Simulation summary

LiBiWO6 (Imma)
functional: HSE06@PBE
calculated energy gap: 2.80 eV